DFT results

wurtzite GaN [P63mc], interstitial N, charge 0, spin 1/2, about Cs symmetry, nucleus: Ga with 4 N at 1.90 to 1.93 Å, 1.9 Å from the atom with the most spin by DD-PBE0 on HSE06 geometries -> ⁶⁹Ga nuclear quadrupole coupling eQV_zz/h 13.6 MHz, ∫(ρ↑ − ρ↓) dV over the atom's Voronoi cell 0.005 electrons